r2SCAN+rVV10 run on bare Co(0001), surface Co atom (bonded to 9 Co, and to O of the adsorbate; 0.1 Å above the adsorbate-free surface's top heavy atom; one of 4 alike) beside the adsorbed product of the step O2 → O* + O* (O2 dissociates at its O-O bond), coverage 1.19 per nm² (remark: the product may have lower forms) finished: shortest Co–Co bond length = 2.39 Å, maximum Co–Co bond length = 2.64 Å, distance from surface Co to the bonded O atom of the adsorbate = 1.83 Å